Calculated properties

crystal & symmetry & functional & result \\
\hline
Ca2RhHfO6 & P2_1/c & r2SCAN & mean vibrational wavenumber of the Ca sublattice 201 cm^-1; mean vibrational wavenumber of the Rh sublattice 269 cm^-1; mean vibrational wavenumber of the Hf sublattice 155 cm^-1; mean vibrational wavenumber of the O sublattice 407 cm^-1 \\
CdZnO2 & Pna21 & r2SCAN & mean vibrational wavenumber of the Cd sublattice 120 cm^-1; mean vibrational wavenumber of the Zn sublattice 183 cm^-1; mean vibrational wavenumber of the O sublattice 419 cm^-1 \\
Cs2Zn3S4 & Ibam & r²SCAN+rVV10 & mean vibrational wavenumber of the Cs sublattice 63 cm^-1; mean vibrational wavenumber of the Zn sublattice 145 cm^-1; mean vibrational wavenumber of the S sublattice 232 cm^-1 \\
La3Cu3Bi4 & I-43d & r²SCAN+rVV10 & mean vibrational wavenumber of the La sublattice 103 cm^-1; mean vibrational wavenumber of the Cu sublattice 129 cm^-1; mean vibrational wavenumber of the Bi sublattice 87 cm^-1 \\
CdSn2F6·6H2O & P-1 & r²SCAN+rVV10 & mean vibrational wavenumber of the Cd sublattice 110 cm^-1; mean vibrational wavenumber of the Sn sublattice 119 cm^-1; mean vibrational wavenumber of the O sublattice 392 cm^-1; mean vibrational wavenumber of the H sublattice 1699 cm^-1; mean vibrational wavenumber of the F sublattice 237 cm^-1 \\
Y4TeSe5 & C2/m & r²SCAN+rVV10 & mean vibrational wavenumber of the Y sublattice 139 cm^-1; mean vibrational wavenumber of the Te sublattice 113 cm^-1; mean vibrational wavenumber of the Se sublattice 130 cm^-1 \\
SrSnB2S6 & R-3 & r2SCAN & mean vibrational wavenumber of the Sr sublattice 101 cm^-1; mean vibrational wavenumber of the Sn sublattice 130 cm^-1; mean vibrational wavenumber of the B sublattice 624 cm^-1; mean vibrational wavenumber of the S sublattice 244 cm^-1 \\
V3S4 & C2/m & r2SCAN & average phonon frequency 254 cm^-1; Debye temp. (from avg. phonon frequency) 487 K; largest frequency gap in the phonon band structure 0 cm^-1; zero-point energy correction 47.2 meV atom⁻¹; mass-specific isochoric heat capacity at 298 K 0.544 kJ/(kg K) \\
double perovskite strontium copper tungstate & - & r2SCAN & mean vibrational wavenumber of the Sr sublattice 126 cm^-1; mean vibrational wavenumber of the Cu sublattice 207 cm^-1; mean vibrational wavenumber of the W sublattice 193 cm^-1; mean vibrational wavenumber of the O sublattice 412 cm^-1 \\
AgMo3O6(PO4)2 & P2_1/m & r²SCAN+U & mean vibrational wavenumber of the Ag sublattice 65 cm^-1; mean vibrational wavenumber of the Mo sublattice 274 cm^-1; mean vibrational wavenumber of the P sublattice 646 cm^-1; mean vibrational wavenumber of the O sublattice 482 cm^-1 \\
praseodymium zirconate & Fd-3m & r2SCAN & mean vibrational wavenumber of the Pr sublattice 122 cm^-1; mean vibrational wavenumber of the Zr sublattice 219 cm^-1; mean vibrational wavenumber of the O sublattice 401 cm^-1 \\
InCrF4 & C2/m & r²SCAN+U+rVV10 & mean vibrational wavenumber of the In sublattice 72 cm^-1; mean vibrational wavenumber of the Cr sublattice 336 cm^-1; mean vibrational wavenumber of the F sublattice 307 cm^-1 \\
Ca2AlSbO6 & P21/c & r2SCAN & mean vibrational wavenumber of the Ca sublattice 220 cm^-1; mean vibrational wavenumber of the Al sublattice 389 cm^-1; mean vibrational wavenumber of the Sb sublattice 257 cm^-1; mean vibrational wavenumber of the O sublattice 448 cm^-1 \\
Sr2FeF6 & P2_1/c & r²SCAN+U & mean vibrational wavenumber of the Sr sublattice 136 cm^-1; mean vibrational wavenumber of the Fe sublattice 230 cm^-1; mean vibrational wavenumber of the F sublattice 255 cm^-1 \\
rubidium hexafluorohafnate & P-3m1 & r2SCAN & mean vibrational wavenumber of the Rb sublattice 77 cm^-1; mean vibrational wavenumber of the Hf sublattice 156 cm^-1; mean vibrational wavenumber of the F sublattice 264 cm^-1 \\
AgPt2Se3 & P-3m1 & r2SCAN & mean vibrational wavenumber of the Ag sublattice 83 cm^-1; mean vibrational wavenumber of the Pt sublattice 129 cm^-1; mean vibrational wavenumber of the Se sublattice 174 cm^-1 \\
TiAs & P63/mmc & r2SCAN & mean vibrational wavenumber of the Ti sublattice 219 cm^-1; mean vibrational wavenumber of the As sublattice 192 cm^-1 \\
Ba3AlHO4 & Pnma & r2SCAN & mean vibrational wavenumber of the Ba sublattice 101 cm^-1; mean vibrational wavenumber of the Al sublattice 490 cm^-1; mean vibrational wavenumber of the O sublattice 358 cm^-1; mean vibrational wavenumber of the H sublattice 695 cm^-1 \\
MnPtPaO6 & C2/c & r2SCAN & mean vibrational wavenumber of the Mn sublattice 244 cm^-1; mean vibrational wavenumber of the Pt sublattice 183 cm^-1; mean vibrational wavenumber of the Pa sublattice 135 cm^-1; mean vibrational wavenumber of the O sublattice 433 cm^-1 \\
MgPa4O10 & I4/m & r2SCAN & average phonon frequency 288 cm^-1; Debye temp. (from avg. phonon frequency) 553 K; largest frequency gap in the phonon band structure 0 cm^-1; zero-point energy correction 53.6 meV atom⁻¹; mass-specific isochoric heat capacity at 298 K 0.281 kJ/(kg K) \\
PbSnS3 & Pnma & r²SCAN+rVV10 & mean vibrational wavenumber of the Pb sublattice 61 cm^-1; mean vibrational wavenumber of the Sn sublattice 134 cm^-1; mean vibrational wavenumber of the S sublattice 231 cm^-1 \\
orthorhombic cesium dihydrogen arsenate & - & r2SCAN & mean vibrational wavenumber of the Cs sublattice 59 cm^-1; mean vibrational wavenumber of the H sublattice 1548 cm^-1; mean vibrational wavenumber of the As sublattice 306 cm^-1; mean vibrational wavenumber of the O sublattice 436 cm^-1 \\
Ga2Ti7O6 & C2/m & r2SCAN & average phonon frequency 325 cm^-1; Debye temp. (from avg. phonon frequency) 623 K; largest frequency gap in the phonon band structure 23 cm^-1; zero-point energy correction 60.4 meV atom⁻¹; mass-specific isochoric heat capacity at 298 K 0.527 kJ/(kg K) \\
CuZnP2O7 & P-1 & r2SCAN & mean vibrational wavenumber of the Cu sublattice 202 cm^-1; mean vibrational wavenumber of the Zn sublattice 171 cm^-1; mean vibrational wavenumber of the P sublattice 641 cm^-1; mean vibrational wavenumber of the O sublattice 528 cm^-1 \\